Relaxed structures from a DFT study of Mn on Ga's site next to a vacancy of N in GaN (P63mc)

They can include metastable forms and reference structures, such as a clean host or a free molecule. Learned potentials proposed many of the starting structures, and made any amorphous part.

A periodic cell (Ga77MnN77, charge -1, net moment 4 μB), relaxed in HSE06:
155
Lattice="11.1438 -2.7574 5.1846 -1.592 -8.2721 10.3692 6.3679 -5.5148 -10.3692" pbc="T T T"
N 7.961 -6.471 -8.36
Ga 6.36 -7.367 -7.766
N 6.361 -7.356 -5.81
N 9.563 -7.356 -5.811
N 12.744 -7.351 -5.819
N 4.77 -4.597 -5.818
Ga 6.363 -9.193 -5.184
Ga 4.771 -6.431 -5.181
Ga 7.963 -6.441 -5.184
Ga 11.156 -6.432 -5.186
N 6.37 -9.183 -3.239
N 9.562 -9.18 -3.233
N 12.738 -9.191 -3.231
N 15.917 -9.205 -3.226
N 4.77 -6.427 -3.225
N 7.963 -6.433 -3.227
N 11.153 -6.427 -3.227
N 3.176 -3.658 -3.221
N 6.364 -3.675 -3.232
Ga 4.778 -10.102 -2.57
Ga 7.965 -10.088 -2.598
Ga 11.147 -10.107 -2.594
Ga 14.329 -10.112 -2.594
Ga 15.948 -7.352 -2.61
Ga 6.367 -7.348 -2.59
Ga 9.56 -7.344 -2.592
Ga 12.749 -7.35 -2.595
Ga 4.769 -4.586 -2.59
Ga 7.957 -4.593 -2.595
N 4.804 -10.089 -0.655
N 7.983 -10.061 -0.651
N 11.148 -10.105 -0.64
N 14.326 -10.113 -0.638
N 3.185 -7.361 -0.634
N 6.375 -7.328 -0.639
N 9.563 -7.333 -0.637
N 12.739 -7.349 -0.637
N 4.762 -4.58 -0.635
N 7.957 -4.583 -0.64
N 11.155 -4.58 -0.628
N 3.13 -1.802 -0.615
Mn 5.049 -12.138 -0.098
Ga 7.861 -11.935 -0.092
Ga 14.318 -11.951 0.001
Ga 11.118 -11.944 -0.004
Ga 3.22 -9.229 -0.008
Ga 6.359 -9.185 -0.016
Ga 9.563 -9.175 0
Ga 12.739 -9.189 0.001
Ga 4.772 -6.429 -0.005
Ga 7.962 -6.423 -0.001
Ga 11.153 -6.422 0.004
Ga 14.33 -6.428 0.004
Ga 3.163 -3.651 0.003
Ga 6.359 -3.668 0
Ga 1.489 -0.825 0.033
N 7.94 -11.963 1.904
N 11.138 -11.951 1.949
N 14.322 -11.947 1.948
N 6.37 -9.19 1.946
N 9.551 -3.682 1.946
N 9.55 -14.711 1.955
N 4.801 -11.972 1.987
N 3.19 -9.201 1.953
N 9.554 -9.192 1.954
N 12.736 -9.189 1.956
N 1.594 -6.441 1.955
N 4.778 -6.437 1.952
N 7.962 -6.434 1.954
N 11.148 -6.427 1.956
N 3.186 -3.685 1.957
N 6.368 -3.676 1.954
Ga 6.361 -12.887 2.602
Ga 9.536 -12.867 2.569
Ga 12.736 -12.871 2.591
Ga 4.784 -10.146 2.566
Ga 7.952 -10.124 2.565
Ga 11.144 -10.113 2.591
Ga 14.327 -10.115 2.599
Ga 3.19 -7.367 2.584
Ga 6.37 -7.361 2.586
Ga 9.553 -7.352 2.593
Ga 12.734 -7.35 2.598
Ga 1.593 -4.6 2.591
Ga 4.778 -4.6 2.589
Ga 7.962 -4.595 2.596
Ga 11.143 -4.584 2.609
Ga 3.187 -1.849 2.601
Ga 6.372 -1.835 2.596
N 14.322 -15.669 4.526
N 9.553 -12.867 4.533
N 12.745 -12.876 4.542
N 4.773 -10.112 4.544
N 7.956 -10.126 4.531
N 11.147 -10.119 4.545
N 3.185 -7.355 4.541
N 6.365 -7.363 4.544
N 9.542 -7.375 4.546
N 1.592 -4.59 4.543
N 4.777 -4.599 4.545
N 7.947 -4.615 4.548
N 11.111 -4.648 4.549
N 6.378 -12.876 4.567
N 1.583 -10.102 4.555
N 12.733 -7.363 4.551
Ga 12.786 -14.722 5.176
Ga 4.776 -11.953 5.173
Ga 7.964 -11.957 5.187
Ga 11.155 -11.962 5.176
Ga 3.185 -9.194 5.182
Ga 6.364 -9.203 5.174
Ga 9.546 -9.209 5.176
Ga 12.742 -9.203 5.184
Ga 11.135 -6.456 5.189
Ga 1.594 -6.43 5.173
Ga 4.777 -6.437 5.179
Ga 7.956 -6.445 5.183
Ga 3.189 -3.677 5.184
Ga 6.372 -3.676 5.181
Ga 9.549 -3.68 5.18
N 12.747 -14.71 7.139
N 7.965 -11.95 7.144
N 11.149 -11.952 7.134
N 3.176 -9.188 7.14
N 6.365 -9.196 7.135
N 9.549 -9.201 7.133
N 11.138 -6.451 7.145
N 1.612 -6.411 7.119
N 4.778 -6.432 7.135
N 7.957 -6.441 7.14
Ga 9.561 -12.863 7.784
Ga 12.743 -12.873 7.775
Ga 1.574 -10.087 7.804
Ga 4.767 -10.109 7.775
Ga 7.957 -10.112 7.779
Ga 11.145 -10.116 7.772
Ga 6.365 -7.356 7.774
Ga 9.547 -7.364 7.777
Ga 3.183 -7.348 7.768
Ga 0.025 -7.274 7.865
N 4.755 -10.099 9.73
N 7.955 -10.104 9.732
N 11.143 -10.102 9.726
N 9.545 -7.356 9.731
N 3.144 -7.34 9.722
N 6.35 -7.35 9.728
Ga 7.959 -11.944 10.371
Ga 11.147 -11.924 10.397
Ga 3.148 -9.181 10.37
Ga 6.356 -9.189 10.368
Ga 9.552 -9.192 10.378
N 6.367 -9.191 12.316
N 9.553 -9.185 12.329
N 11.139 -11.893 12.367
Ga 7.959 -10.116 12.976

A periodic cell (Ga77MnN77, net moment 5 μB), relaxed in HSE06:
155
Lattice="11.1438 -2.7574 5.1846 -1.592 -8.2721 10.3692 6.3679 -5.5148 -10.3692" pbc="T T T"
N 7.962 -6.433 -8.414
Ga 6.371 -7.35 -7.775
N 9.554 -7.354 -5.819
N 12.734 -7.351 -5.822
N 6.375 -7.35 -5.819
N 4.768 -4.594 -5.822
Ga 6.366 -9.192 -5.188
Ga 9.552 -9.191 -5.179
Ga 4.782 -6.433 -5.182
Ga 7.964 -6.433 -5.189
Ga 11.143 -6.432 -5.191
N 6.362 -9.189 -3.24
N 9.552 -9.184 -3.206
N 12.743 -9.189 -3.241
N 15.923 -9.192 -3.232
N 4.781 -6.433 -3.227
N 7.966 -6.434 -3.217
N 11.139 -6.435 -3.218
N 3.18 -3.677 -3.231
N 6.367 -3.677 -3.23
Ga 4.772 -10.109 -2.592
Ga 7.943 -10.12 -2.583
Ga 11.161 -10.12 -2.583
Ga 14.331 -10.109 -2.589
Ga 6.366 -7.36 -2.594
Ga 12.738 -7.36 -2.595
Ga 15.92 -7.353 -2.594
Ga 9.552 -7.347 -2.597
Ga 4.774 -4.596 -2.593
Ga 7.96 -4.588 -2.594
N 7.906 -10.125 -0.663
N 11.2 -10.126 -0.664
N 6.366 -12.873 -0.637
N 4.759 -10.109 -0.639
N 14.347 -10.108 -0.637
N 3.194 -7.351 -0.636
N 6.392 -7.355 -0.64
N 12.713 -7.355 -0.64
N 4.779 -4.596 -0.638
N 7.968 -4.605 -0.639
N 11.135 -4.607 -0.64
N 3.186 -1.839 -0.638
Ga 4.778 -11.948 -0.003
Ga 7.961 -11.93 -0.005
Ga 11.143 -11.93 -0.005
Ga 14.326 -11.948 -0.003
Ga 6.366 -9.207 -0.003
Ga 12.739 -9.207 -0.001
Mn 9.553 -9.059 -0.049
Ga 4.785 -6.433 0.001
Ga 7.986 -6.44 -0.01
Ga 11.119 -6.441 -0.009
Ga 14.319 -6.433 0.001
Ga 3.184 -3.676 -0.002
Ga 6.366 -3.678 0.002
Ga 1.594 -0.918 -0.001
N 7.973 -6.436 1.941
N 11.132 -6.436 1.941
N 9.552 -14.705 1.955
N 4.774 -11.949 1.954
N 7.959 -11.945 1.955
N 11.142 -11.945 1.955
N 14.326 -11.948 1.952
N 3.18 -9.192 1.955
N 6.363 -9.193 1.953
N 9.552 -9.173 2.01
N 12.741 -9.192 1.955
N 1.594 -6.432 1.955
N 4.781 -6.433 1.953
N 3.185 -3.677 1.954
N 6.369 -3.677 1.955
N 9.552 -3.674 1.953
Ga 6.371 -12.863 2.589
Ga 9.551 -12.861 2.588
Ga 12.731 -12.863 2.589
Ga 4.776 -10.11 2.591
Ga 7.971 -10.1 2.587
Ga 11.133 -10.101 2.588
Ga 14.328 -10.111 2.592
Ga 3.186 -7.354 2.589
Ga 6.372 -7.359 2.584
Ga 9.552 -7.362 2.619
Ga 12.733 -7.359 2.586
Ga 1.595 -4.595 2.596
Ga 4.776 -4.595 2.593
Ga 7.963 -4.593 2.589
Ga 11.142 -4.593 2.591
Ga 3.185 -1.837 2.59
Ga 6.368 -1.835 2.591
N 14.327 -15.626 4.547
N 6.365 -12.869 4.55
N 9.549 -12.868 4.55
N 12.731 -12.867 4.546
N 1.588 -10.112 4.547
N 4.774 -10.11 4.547
N 3.184 -7.355 4.542
N 6.372 -7.351 4.539
N 12.735 -7.35 4.543
N 4.774 -4.594 4.549
N 7.961 -4.596 4.541
N 11.145 -4.598 4.544
N 7.955 -10.111 4.553
N 11.151 -10.111 4.554
N 9.553 -7.342 4.568
N 1.595 -4.596 4.552
Ga 12.736 -14.704 5.183
Ga 4.772 -11.947 5.183
Ga 7.957 -11.944 5.182
Ga 11.143 -11.947 5.183
Ga 14.322 -11.949 5.184
Ga 3.183 -9.192 5.184
Ga 6.368 -9.19 5.183
Ga 9.553 -9.192 5.177
Ga 12.739 -9.191 5.183
Ga 1.592 -6.439 5.182
Ga 4.777 -6.437 5.18
Ga 7.958 -6.431 5.192
Ga 11.147 -6.431 5.193
Ga 6.37 -3.676 5.18
Ga 9.553 -3.677 5.183
N 12.732 -14.706 7.14
N 11.141 -11.951 7.141
N 7.958 -11.948 7.14
N 3.182 -9.193 7.139
N 6.366 -9.19 7.139
N 9.552 -9.191 7.137
N 1.592 -6.439 7.13
N 4.774 -6.438 7.129
N 7.957 -6.432 7.143
N 11.147 -6.432 7.146
Ga 9.55 -12.86 7.774
Ga 12.734 -12.868 7.777
Ga 1.591 -10.11 7.778
Ga 4.775 -10.108 7.777
Ga 7.959 -10.105 7.774
Ga 11.143 -10.109 7.773
Ga 0.001 -7.352 7.78
Ga 3.184 -7.351 7.777
Ga 6.364 -7.352 7.782
Ga 9.551 -7.353 7.775
N 4.778 -10.115 9.732
N 7.961 -10.113 9.73
N 11.141 -10.116 9.728
N 3.185 -7.35 9.73
N 6.37 -7.36 9.733
N 9.553 -7.354 9.729
Ga 11.144 -11.952 10.371
Ga 7.96 -11.943 10.371
Ga 3.185 -9.185 10.368
Ga 6.369 -9.19 10.37
Ga 9.552 -9.191 10.369
N 11.141 -11.951 12.322
N 6.368 -9.191 12.325
N 9.552 -9.191 12.323
Ga 7.96 -10.106 12.963

A periodic cell (Ga77MnN77, charge +2, net moment 3 μB), relaxed in HSE06:
155
Lattice="11.1438 -2.7574 5.1846 -1.592 -8.2721 10.3692 6.3679 -5.5148 -10.3692" pbc="T T T"
N 7.96 -6.437 -8.407
Ga 6.366 -7.358 -7.784
N 6.371 -7.357 -5.824
N 9.555 -7.355 -5.796
N 12.743 -7.356 -5.823
N 4.783 -4.596 -5.825
Ga 6.363 -9.194 -5.189
Ga 4.786 -6.433 -5.187
Ga 7.946 -6.424 -5.219
Ga 11.165 -6.424 -5.22
N 6.361 -9.188 -3.228
N 9.552 -9.202 -3.194
N 12.744 -9.189 -3.228
N 15.923 -9.19 -3.232
N 4.777 -6.429 -3.23
N 7.95 -6.427 -3.223
N 11.157 -6.427 -3.225
N 3.184 -3.672 -3.232
N 6.366 -3.673 -3.228
Ga 9.554 -7.345 -2.836
Ga 4.764 -10.114 -2.592
Ga 7.928 -10.114 -2.591
Ga 11.176 -10.114 -2.593
Ga 14.342 -10.116 -2.596
Ga 6.351 -7.357 -2.602
Ga 12.758 -7.357 -2.605
Ga 15.923 -7.354 -2.597
Ga 4.777 -4.592 -2.591
Ga 7.959 -4.575 -2.606
N 6.359 -12.873 -0.637
N 4.753 -10.11 -0.639
N 7.899 -10.097 -0.608
N 11.205 -10.098 -0.611
N 14.35 -10.112 -0.642
N 3.176 -7.354 -0.639
N 6.354 -7.355 -0.645
N 12.75 -7.356 -0.647
N 4.774 -4.591 -0.635
N 7.967 -4.596 -0.646
N 11.136 -4.599 -0.648
N 3.185 -1.833 -0.634
Ga 7.942 -11.973 0.011
Ga 11.164 -11.974 0.009
Ga 14.335 -11.95 -0.002
Ga 4.768 -11.949 0.001
Mn 9.552 -9.354 -0.031
Ga 6.314 -9.19 0.02
Ga 12.788 -9.19 0.016
Ga 4.736 -6.421 0.008
Ga 14.366 -6.42 0.004
Ga 3.18 -3.668 0.008
Ga 6.347 -3.651 0.004
Ga 1.59 -0.924 0.007
Ga 7.791 -6.347 0.059
Ga 11.31 -6.349 0.056
N 9.55 -9.212 1.871
N 7.956 -6.437 1.949
N 11.146 -6.437 1.947
N 9.552 -14.707 1.961
N 7.955 -11.955 1.956
N 11.147 -11.955 1.953
N 4.774 -11.946 1.954
N 14.326 -11.948 1.951
N 3.179 -9.187 1.957
N 6.354 -9.189 1.96
N 12.747 -9.187 1.957
N 1.589 -6.433 1.951
N 4.774 -6.432 1.956
N 3.184 -3.676 1.964
N 6.37 -3.68 1.953
N 9.553 -3.679 1.954
Ga 6.359 -12.87 2.59
Ga 9.552 -12.868 2.589
Ga 12.741 -12.873 2.594
Ga 4.76 -10.114 2.599
Ga 7.935 -10.123 2.58
Ga 11.167 -10.124 2.579
Ga 14.335 -10.117 2.595
Ga 3.176 -7.352 2.597
Ga 6.345 -7.363 2.611
Ga 9.552 -7.36 2.561
Ga 12.757 -7.362 2.609
Ga 1.587 -4.597 2.588
Ga 4.775 -4.595 2.595
Ga 7.963 -4.577 2.606
Ga 11.143 -4.577 2.607
Ga 3.184 -1.839 2.594
Ga 6.373 -1.836 2.589
N 14.327 -15.628 4.545
N 6.367 -12.862 4.547
N 9.552 -12.862 4.545
N 12.729 -12.868 4.545
N 1.591 -10.106 4.546
N 4.774 -10.107 4.55
N 7.963 -10.106 4.527
N 11.138 -10.105 4.526
N 9.552 -7.362 4.507
N 12.737 -7.35 4.549
N 7.963 -4.599 4.547
N 11.143 -4.6 4.548
N 6.367 -7.351 4.55
N 3.183 -7.347 4.553
N 1.589 -4.597 4.551
N 4.78 -4.597 4.555
Ga 12.742 -14.704 5.182
Ga 4.777 -11.941 5.185
Ga 7.961 -11.943 5.174
Ga 11.144 -11.943 5.177
Ga 14.312 -11.95 5.189
Ga 3.187 -9.184 5.188
Ga 6.368 -9.192 5.182
Ga 9.55 -9.192 5.178
Ga 12.728 -9.19 5.183
Ga 1.591 -6.434 5.189
Ga 4.776 -6.436 5.192
Ga 7.964 -6.439 5.179
Ga 11.139 -6.439 5.179
Ga 3.184 -3.697 5.158
Ga 6.374 -3.678 5.183
Ga 9.553 -3.675 5.187
N 12.738 -14.702 7.138
N 7.959 -11.946 7.133
N 11.142 -11.945 7.134
N 3.182 -9.184 7.142
N 6.369 -9.192 7.134
N 9.551 -9.191 7.129
N 7.965 -6.436 7.13
N 11.14 -6.438 7.132
N 1.589 -6.427 7.151
N 4.778 -6.427 7.151
Ga 12.735 -12.863 7.774
Ga 9.553 -12.847 7.761
Ga 1.594 -10.105 7.783
Ga 4.775 -10.102 7.773
Ga 7.961 -10.103 7.772
Ga 11.142 -10.105 7.772
Ga -0.006 -7.353 7.78
Ga 6.376 -7.356 7.772
Ga 9.552 -7.356 7.775
Ga 3.184 -7.35 7.783
N 4.778 -10.102 9.73
N 7.963 -10.117 9.727
N 11.142 -10.107 9.729
N 6.379 -7.357 9.726
N 9.554 -7.356 9.728
N 3.184 -7.338 9.737
Ga 7.961 -11.938 10.38
Ga 11.163 -11.927 10.372
Ga 3.182 -9.186 10.373
Ga 6.375 -9.192 10.369
Ga 9.55 -9.189 10.37
N 11.141 -11.951 12.321
N 6.37 -9.193 12.321
N 9.551 -9.192 12.323
Ga 7.96 -10.105 12.963

A periodic cell (Ga77MnN77, charge +3, net moment 4 μB), relaxed in HSE06:
155
Lattice="11.1438 -2.7574 5.1846 -1.592 -8.2721 10.3692 6.3679 -5.5148 -10.3692" pbc="T T T"
N 7.964 -6.444 -8.41
Ga 6.401 -7.369 -7.744
N 4.783 -4.593 -5.873
N 6.365 -7.353 -5.815
N 9.537 -7.363 -5.828
N 12.728 -7.361 -5.835
Ga 6.376 -9.187 -5.174
Ga 4.775 -6.427 -5.189
Ga 7.952 -6.432 -5.183
Ga 11.077 -6.43 -5.181
N 6.363 -9.192 -3.218
N 9.546 -9.194 -3.228
N 12.733 -9.191 -3.225
N 15.922 -9.199 -3.229
N 4.775 -6.431 -3.241
N 7.961 -6.434 -3.237
N 11.147 -6.439 -3.236
N 3.19 -3.683 -3.244
N 6.365 -3.68 -3.245
Ga 4.766 -10.074 -2.598
Ga 7.959 -10.112 -2.587
Ga 11.129 -10.115 -2.587
Ga 14.295 -10.12 -2.561
Ga 9.543 -7.357 -2.59
Ga 12.708 -7.374 -2.561
Ga 6.367 -7.343 -2.598
Ga 15.929 -7.347 -2.629
Ga 4.778 -4.597 -2.596
Ga 7.951 -4.599 -2.606
N 6.416 -12.934 -0.611
N 7.948 -10.118 -0.632
N 11.141 -10.107 -0.637
N 14.328 -10.107 -0.631
N 4.741 -10.04 -0.611
N 9.551 -7.354 -0.639
N 12.741 -7.356 -0.633
N 3.177 -7.333 -0.643
N 6.369 -7.336 -0.645
N 4.784 -4.599 -0.644
N 7.953 -4.601 -0.649
N 11.157 -4.609 -0.646
N 3.195 -1.86 -0.643
Ga 9.554 -3.728 -0.066
Ga 8.022 -11.95 0.013
Ga 11.148 -11.938 -0.002
Ga 14.331 -11.942 0
Mn 5.061 -11.786 0.001
Ga 9.551 -9.189 0.001
Ga 12.73 -9.194 0.008
Ga 3.16 -9.136 0.027
Ga 6.397 -9.14 0.012
Ga 4.776 -6.427 0
Ga 7.963 -6.435 -0.004
Ga 11.144 -6.447 0
Ga 14.336 -6.437 -0.007
Ga 3.2 -3.691 0.001
Ga 6.365 -3.682 -0.009
Ga 1.626 -0.97 0.024
N 4.797 -11.937 1.879
N 9.553 -3.702 1.946
N 9.551 -14.706 1.953
N 7.968 -11.947 1.957
N 11.141 -11.945 1.955
N 14.323 -11.944 1.957
N 3.178 -9.179 1.962
N 6.372 -9.186 1.955
N 9.547 -9.19 1.953
N 12.732 -9.192 1.953
N 1.59 -6.43 1.953
N 4.777 -6.432 1.953
N 7.96 -6.434 1.954
N 11.143 -6.439 1.954
N 3.185 -3.683 1.954
N 6.37 -3.675 1.953
Ga 6.4 -12.883 2.592
Ga 9.557 -12.869 2.594
Ga 12.731 -12.842 2.573
Ga 4.778 -10.074 2.592
Ga 7.964 -10.106 2.598
Ga 11.139 -10.1 2.586
Ga 14.327 -10.093 2.589
Ga 9.551 -7.357 2.587
Ga 12.744 -7.356 2.579
Ga 3.184 -7.333 2.601
Ga 6.364 -7.347 2.591
Ga 1.597 -4.599 2.6
Ga 4.773 -4.599 2.592
Ga 7.943 -4.607 2.57
Ga 11.16 -4.614 2.571
Ga 3.192 -1.853 2.591
Ga 6.351 -1.848 2.57
N 6.365 -12.866 4.534
N 12.732 -12.842 4.535
N 4.773 -10.116 4.534
N 11.138 -10.086 4.543
N 3.184 -7.351 4.55
N 6.353 -7.362 4.544
N 12.751 -7.354 4.534
N 9.549 -7.346 4.549
N 4.78 -4.591 4.547
N 7.946 -4.594 4.535
N 11.16 -4.606 4.533
N 9.549 -12.868 4.552
N 1.594 -10.111 4.553
N 7.958 -10.108 4.551
N 1.589 -4.598 4.553
Ga 4.773 -11.95 5.176
Ga 7.949 -11.941 5.189
Ga 11.098 -11.889 5.188
Ga 3.187 -9.188 5.186
Ga 6.362 -9.202 5.189
Ga 9.539 -9.188 5.193
Ga 12.738 -9.182 5.186
Ga 7.93 -6.49 5.187
Ga 11.172 -6.497 5.187
Ga 1.602 -6.433 5.191
Ga 4.768 -6.432 5.187
Ga 3.179 -3.685 5.19
Ga 6.349 -3.685 5.206
Ga 12.39 -14.498 5.312
Ga 9.556 -4.075 5.312
N 12.73 -14.698 7.139
N 7.96 -11.947 7.149
N 11.146 -11.949 7.134
N 3.183 -9.193 7.135
N 6.369 -9.193 7.149
N 4.775 -6.431 7.137
N 7.961 -6.426 7.134
N 11.145 -6.431 7.134
N 9.549 -9.189 7.154
N 1.589 -6.439 7.151
Ga 9.553 -12.872 7.769
Ga 12.74 -12.829 7.809
Ga 1.605 -10.125 7.771
Ga 4.769 -10.118 7.763
Ga 7.959 -10.11 7.782
Ga 11.15 -10.104 7.775
Ga 0.028 -7.382 7.77
Ga 3.192 -7.358 7.773
Ga 6.361 -7.348 7.768
Ga 9.553 -7.347 7.775
N 4.767 -10.118 9.721
N 11.157 -10.117 9.734
N 3.205 -7.362 9.728
N 6.372 -7.336 9.724
N 9.557 -7.338 9.733
N 7.965 -10.108 9.791
Ga 6.324 -9.165 10.304
Ga 9.599 -9.165 10.317
Ga 11.147 -11.955 10.369
Ga 3.181 -9.198 10.364
N 11.144 -11.959 12.327
N 6.347 -9.176 12.317
N 9.572 -9.18 12.355
Ga 7.955 -10.113 12.462

A periodic cell (Ga77MnN77, charge +2, net moment 3 μB), relaxed in HSE06:
155
Lattice="11.1438 -2.7574 5.1846 -1.592 -8.2721 10.3692 6.3679 -5.5148 -10.3692" pbc="T T T"
N 7.965 -6.445 -8.412
Ga 6.388 -7.365 -7.761
N 4.786 -4.591 -5.864
N 6.368 -7.354 -5.821
N 9.552 -7.357 -5.825
N 12.744 -7.357 -5.832
Ga 6.372 -9.19 -5.178
Ga 4.779 -6.427 -5.192
Ga 7.959 -6.432 -5.188
Ga 11.116 -6.428 -5.181
N 6.362 -9.193 -3.219
N 9.547 -9.194 -3.229
N 12.735 -9.191 -3.231
N 15.924 -9.191 -3.237
N 4.777 -6.431 -3.241
N 7.961 -6.434 -3.238
N 11.147 -6.436 -3.234
N 3.189 -3.682 -3.243
N 6.368 -3.678 -3.242
Ga 4.765 -10.08 -2.593
Ga 7.959 -10.111 -2.588
Ga 11.136 -10.113 -2.591
Ga 14.31 -10.115 -2.579
Ga 9.547 -7.356 -2.594
Ga 12.721 -7.364 -2.58
Ga 6.368 -7.345 -2.597
Ga 15.927 -7.348 -2.625
Ga 4.779 -4.596 -2.597
Ga 7.956 -4.597 -2.601
N 6.389 -12.926 -0.61
N 4.736 -10.064 -0.611
N 7.949 -10.118 -0.634
N 11.142 -10.109 -0.639
N 14.33 -10.106 -0.639
N 9.551 -7.355 -0.641
N 12.741 -7.353 -0.641
N 3.176 -7.333 -0.643
N 6.368 -7.346 -0.643
N 4.783 -4.599 -0.644
N 7.959 -4.598 -0.643
N 11.149 -4.601 -0.64
N 3.197 -1.858 -0.644
Ga 7.991 -11.951 0.009
Mn 4.921 -11.865 -0.03
Ga 11.145 -11.943 -0.004
Ga 14.329 -11.942 -0.003
Ga 6.383 -9.164 0.009
Ga 9.55 -9.191 -0.002
Ga 12.733 -9.191 0
Ga 4.777 -6.43 -0.001
Ga 7.962 -6.435 -0.005
Ga 11.144 -6.442 -0.004
Ga 14.335 -6.436 -0.009
Ga 3.195 -3.689 0
Ga 6.367 -3.68 -0.008
Ga 9.553 -3.697 -0.038
Ga 1.618 -0.965 0.016
N 4.795 -11.938 1.871
N 12.733 -9.19 1.95
N 9.554 -14.707 1.953
N 7.968 -11.948 1.955
N 11.143 -11.946 1.953
N 14.324 -11.942 1.955
N 3.177 -9.18 1.958
N 6.373 -9.185 1.954
N 9.549 -9.191 1.952
N 1.589 -6.431 1.955
N 4.777 -6.433 1.953
N 7.962 -6.432 1.953
N 11.143 -6.437 1.951
N 3.185 -3.681 1.954
N 6.369 -3.676 1.952
N 9.554 -3.688 1.958
Ga 6.393 -12.881 2.58
Ga 9.557 -12.869 2.592
Ga 12.732 -12.846 2.58
Ga 4.778 -10.081 2.58
Ga 7.963 -10.107 2.595
Ga 11.141 -10.104 2.587
Ga 14.327 -10.095 2.588
Ga 9.552 -7.356 2.588
Ga 12.741 -7.354 2.583
Ga 3.183 -7.337 2.599
Ga 6.367 -7.346 2.592
Ga 1.594 -4.597 2.598
Ga 4.774 -4.599 2.591
Ga 7.947 -4.604 2.578
Ga 11.159 -4.611 2.579
Ga 3.193 -1.849 2.594
Ga 6.356 -1.846 2.578
N 6.365 -12.866 4.527
N 9.551 -12.868 4.547
N 12.733 -12.852 4.538
N 1.594 -10.111 4.546
N 4.777 -10.114 4.528
N 7.959 -10.109 4.547
N 11.141 -10.1 4.544
N 6.365 -7.351 4.545
N 9.55 -7.35 4.546
N 3.185 -7.35 4.55
N 12.741 -7.349 4.539
N 4.781 -4.591 4.546
N 7.959 -4.585 4.538
N 11.153 -4.602 4.537
N 1.591 -4.596 4.553
Ga 12.58 -14.602 5.24
Ga 4.778 -11.947 5.177
Ga 7.953 -11.945 5.182
Ga 11.115 -11.919 5.188
Ga 14.302 -11.903 5.202
Ga 3.188 -9.19 5.181
Ga 6.367 -9.194 5.182
Ga 9.546 -9.19 5.188
Ga 12.732 -9.181 5.186
Ga 7.951 -6.46 5.188
Ga 11.153 -6.469 5.188
Ga 1.597 -6.433 5.19
Ga 4.774 -6.432 5.186
Ga 9.562 -3.862 5.241
Ga 3.183 -3.68 5.188
Ga 6.358 -3.681 5.196
N 12.738 -14.702 7.131
N 7.959 -11.949 7.139
N 11.144 -11.948 7.138
N 3.186 -9.193 7.133
N 6.369 -9.191 7.14
N 9.55 -9.19 7.145
N 4.776 -6.432 7.138
N 7.962 -6.429 7.137
N 11.143 -6.433 7.137
N 1.587 -6.439 7.151
Ga 9.551 -12.869 7.773
Ga 12.737 -12.843 7.792
Ga 1.604 -10.123 7.771
Ga 4.775 -10.114 7.768
Ga 7.959 -10.11 7.774
Ga 11.145 -10.105 7.778
Ga 0.021 -7.379 7.776
Ga 3.19 -7.358 7.774
Ga 6.365 -7.351 7.771
Ga 9.552 -7.351 7.778
N 4.776 -10.113 9.727
N 11.148 -10.113 9.738
N 3.192 -7.359 9.729
N 6.371 -7.346 9.729
N 9.554 -7.348 9.738
N 7.964 -10.109 9.754
Ga 6.352 -9.18 10.331
Ga 9.571 -9.181 10.343
Ga 11.147 -11.953 10.367
Ga 3.185 -9.196 10.365
N 11.146 -11.958 12.325
N 6.359 -9.182 12.328
N 9.563 -9.185 12.358
Ga 7.955 -10.113 12.716
